Calculated properties

## amorphous In-Ga-Zn-O (In:Ga:Zn = 5:1:6), Zn atom (bonded to 4 O at 1.93 to 2.03 Å), defect-free, quenched sample 5
r²SCAN with semicore states results
remark: such values missed their lab check; a learned potential made the glass
quadrupole coupling C_Q of ⁶⁷Zn: 20.9 MHz

## non-polar orthorhombic (Pbcn) HfO2 with Ba on 3.12% of the cation sites and Ta on 6.25% of the cation sites, stress-free, one quasi-random Hf29Ta2BaO64 cell
r2SCAN results
remark: not checked against measurements
energy relative to the polar Pca21 phase: 1.8 meV per formula unit